Calculated properties

Q: What does DFT (r2SCAN) give for Cu1 Ge2 O6 V1 (C2/c)?
A: The net magnetization is 0.00 μB per atom.

Q: What does DFT-PBEsol give for Co2 Pd1 (P-3m1)?
A: The net magnetization is 1.26 μB per atom.